First-principles data

We ran HSE06 with spin–orbit coupling on holes in bismuth orthoniobate in Cmc21, no. 36 and found that its peak τ-scaled power factor σS²/τ at 300 K is 22 ×10¹⁰ W/(m K² s), its peak τ-scaled power factor σS²/τ at 600 K is 45 ×10¹⁰ W/(m K² s) and its peak τ-scaled power factor σS²/τ at 900 K is 51 ×10¹⁰ W/(m K² s).

We ran DFT-r2SCAN on BiInS3 in Ama2, no. 40 and found that its powder d_eff is 8.13 pm/V, its max. d_SHG (all polarizations parallel) is 15.6 pm/V and its Miller coefficient is 0.023 pm/V.